Simulation summary

DFT (LDA) gives YSc2GaN4 in Cmmm a theoretical smallest valence-to-conduction band gap at the same k-point of 0.409 eV.